Computed values

At the DFT-PBEsol level, PdCoFe4 (Pm, #6) shows a calculated bandgap energy of 0.0 eV.